* FeNaAs [P4/nmm, #129]: r²SCAN D_calc 4.51 g/cm3, energy relative to competing phases -63 meV atom⁻¹, atomisation energy per atom 3.28 eV atom⁻¹
* CsBaF3 [Cmcm]: r²SCAN D_calc 4.49 g/cm3, energy relative to competing phases 82 meV atom⁻¹, atomisation energy per atom 4.64 eV atom⁻¹
* Y4PdGa12 [Im-3m]: r²SCAN D_calc 6.83 g/cm3, energy relative to competing phases -2 meV atom⁻¹, atomisation energy per atom 3.86 eV atom⁻¹, Fermi-level density of states 0.19 per eV per atom
* YAlF6 [R-3]: r²SCAN D_calc 3.26 g/cm3, energy relative to competing phases 42 meV atom⁻¹, atomisation energy per atom 5.76 eV atom⁻¹
* InIrCaH6 [F-43m, #216]: r²SCAN D_calc 5.44 g/cm3, energy relative to competing phases 153 meV atom⁻¹, atomisation energy per atom 3.15 eV atom⁻¹
* MoTiHg3O2F8 [Pc, #7]: r²SCAN D_calc 5.94 g/cm3, energy relative to competing phases 2 meV atom⁻¹, atomisation energy per atom 4.04 eV atom⁻¹
* InSCl [Pmmn, #59]: r2SCAN+rVV10 D_calc 4.23 g/cm3, energy relative to competing phases 15 meV atom⁻¹, atomisation energy per atom 3.41 eV atom⁻¹
* Pt5TiSi [P4/mmm, #123]: GGA-PBEsol D_calc 16.62 g/cm3, Fermi-level density of states 0.20 per eV per atom
* RbAsCl6 [R-3]: rev-vdW-DF2 D_calc 2.95 g/cm3, energy relative to competing phases 33 meV atom⁻¹
* BeCu2I4 [I-42m, #121]: r2SCAN+rVV10 D_calc 5.31 g/cm3, energy relative to competing phases 15 meV atom⁻¹, atomisation energy per atom 2.94 eV atom⁻¹
* hexagonal GaNaCs2F6: r2SCAN+rVV10 D_calc 4.77 g/cm3, energy relative to competing phases -37 meV atom⁻¹, atomisation energy per atom 4.23 eV atom⁻¹
* Ti2Zn3MgO8 [C2/m, #12]: r²SCAN D_calc 4.92 g/cm3, energy relative to competing phases 20 meV atom⁻¹, atomisation energy per atom 5.29 eV atom⁻¹